DFT results

When FeZrF6 (space group R-3, No. 148) is calculated with r²SCAN, the largest atom-resolved magnetic moment is 3.45 μB, the volume magnetization μ_0M is 0.00 T and the lowest energy among non-FM spin configurations, referenced to FM is -2 meV per magnetic atom. When ordered Mg0.4Cd0.2Zn0.4Te (space group I-4m2, No. 119) is calculated with r2SCAN+rVV10, the lowest Γ-point optical vibrational wavenumber is 33 1/cm, the maximum zone-center phonon frequency with LO-TO splitting is 302 1/cm and the Pekar factor 1/ε_∞ − 1/ε_0 is 0.0445. We ran r²SCAN on Ir2HfSi (space group Pnma) and found that its density is 15.98 g/cm³, its E_compound − E_competing phases is 38 meV/atom, its cohesive energy (E_coh) is 7.30 eV per atom and its Fermi-level density of states is 0.541 per eV per atom. We ran HSE06+D3 on ZnGa2S4 (space group P-3m1) and found that its calculated direct band gap is 1.64 eV, its density is 4.01 g/cm³ and its E_compound − E_competing phases is 156 meV/atom. When ZnGa2S4 (defect chalcopyrite, I-4) is measured, the density is 3.8 g/cm³ (structure uncertain). We ran HSE06, of the electrons alone, at long wavelengths on RaSrTi2O6 (space group I4mm, No. 107) and found that its Δn is 0.116 and its index of refraction is 2.184. We ran r²SCAN on the (001) surface of MnFe2Co3 (space group P4/mmm, No. 123) and found that its surface formation energy is 2.38 J/m2. We ran r²SCAN on Mo2S3 (space group P2_1/m, No. 11) and found that its bulk modulus B is 105 GPa. We ran HSE06 with spin-orbit coupling, on the junction's k-mesh on Sr2AuSb (space group Fm-3m, No. 225) and found that its calculated band gap of the junction material with spin-orbit coupling is 0.70 eV. We ran r²SCAN on Ga2Sn2Se5 (space group Pna2_1, No. 33) and found that its κ_L along the highest-κ direction at 300 K (r2SCAN, BTE) is 1.13 W/mK. We ran r2SCAN with the gap of HSE06, with independent particles on 1:2 ordered perovskite Ba3ZnTa2O9 and found that its largest principal refractive index at 450 nm is 2.15. When K2NiF4-type Sr2CrO4 is calculated with r²SCAN, the ΔE_f is -2.82 eV per atom. When FeCuAl (space group P4/nmm, No. 129) is calculated with r²SCAN, the net magnetic moment μ is 0.77 μB per atom. When the (102) surface of SrNi2P2 (space group Immm) (no spin) is calculated with r²SCAN, the E_vac − E_F is 4.05 eV. When the (010) surface of Ga5As3Te3 (space group Pc) is calculated with r2SCAN+rVV10, the E_vac − E_VBM is 4.83 eV. When ordered InSb0.5P0.5 (space group I-42d, No. 122) is calculated with HSE, the ΔE_f is -0.26 eV per atom. When Nd6MgS8 (space group Fm-3m) is calculated with phonons alone in r2SCAN, at 300 K, the r2SCAN electron mean free path at 300 K is 8.6 nm. When AgCu2PSe4 (space group I-42m, No. 121) is calculated with r²SCAN, the percentage of the positive CTE contribution offset by negative-Grüneisen modes at 300 K (r2SCAN) is 18 %, the α_V/3 at 300 K (r2SCAN, full QHA) is 10.9 ×10⁻⁶ K⁻¹, the highest linear thermal expansivity over all directions at 300 K from r2SCAN is 16.9 ×10⁻⁶ K⁻¹, the minimum eigenvalue of the thermal expansion tensor at T = 300 K calculated with r2SCAN is -3.4 ×10⁻⁶ K⁻¹ and the coefficient of linear thermal expansion α along the lowest-expansion axis (300 K, r²SCAN) is -3.4 ×10⁻⁶ K⁻¹. When GaCrO3 (space group R-3) is calculated with r²SCAN, the bulk modulus B is 235 GPa. We ran r2SCAN, from the Fermi surface on Y2Ni3Rh (space group R-3m, No. 166) and found that its average plasma frequency is 3.70 eV. We ran r²SCAN on Pd2Ga (space group Pnma, No. 62) and found that its phonon contribution to the resistivity at T = 300 K along the best-conducting axis is 12.87 μΩ·cm. When K2PbIn2O6 (space group C2/m, No. 12) is calculated with phonons at Γ and the response to a field (r2SCAN), the ε_static as supplied to AMSET is 9.1 and the polar phonon effective energy ħω_eff is 54 meV. We ran r²SCAN on the (12-1) surface of Mg2AuTaO6 (space group P2_1/m, No. 11) and found that its E_vac − E_VBM is 7.25 eV. We ran HSE on La2MgSnO6 (space group P21/c) and found that its calculated direct band gap is 6.07 eV, its density is 6.63 g/cm³ and its E_compound − E_competing phases is 1 meV/atom. When the (110) surface of Zr8C2N3 (space group C2/m, No. 12) is calculated with r²SCAN, the E_vac − E_F is 2.89 eV. When Ag6Zn7 (space group R-3m, No. 166) is calculated with r²SCAN, the shear modulus is 36 GPa and the E is 96 GPa. When the (12-32) surface of VFe4Co (space group P3m1, No. 156) is calculated with r²SCAN, the surface formation energy is 2.74 J/m2. When SrAu8Bi3 (space group R3m, No. 160) is calculated with r2SCAN+rVV10, the bulk modulus B is 104 GPa. When CuV2O6 (space group P-1, No. 2) is calculated with r2SCAN+U, the density is 3.93 g/cm³ and the E_compound − E_competing phases is -6 meV/atom. We ran HSE on K3BS3 (space group P2_1/c, No. 14) and found that its frequency of the highest optical mode at Γ calculated with the HSE06 hybrid functional, neglecting LO–TO splitting is 852 1/cm, its Raman scattering efficiency of the strongest peak in the 150–450 cm⁻¹ range (HSE06) is 5.7 10⁻⁹ per cm and steradian, its HSE06 Raman efficiency summed over all non-longitudinal modes between 150 and 450 cm⁻¹ is 10.8 10⁻⁹ per cm and steradian, its fraction of the full spectrum's integrated Raman intensity due to the strongest line from 150 to 450 cm⁻¹, calculated with HSE06 is 2 % and its dominant Raman peak position (HSE06, 150–450 cm⁻¹ window) is 269 1/cm. We ran r²SCAN on V3N2 (space group R-3c, No. 167) and found that its density is 6.18 g/cm³, its E_compound − E_competing phases is 46 meV/atom, its cohesive energy (E_coh) is 5.86 eV per atom and its Fermi-level density of states is 0.70 per eV per atom. We ran r²SCAN on the (20-21) surface of NdPtIn (space group P-62m, No. 189) and found that its surface formation energy is 1.13 J/m2. We ran r²SCAN on AgZn(SeO4)2 (space group C2/m, No. 12) (remark: without LO-TO splitting) and found that its highest Γ-point phonon frequency is 909 1/cm.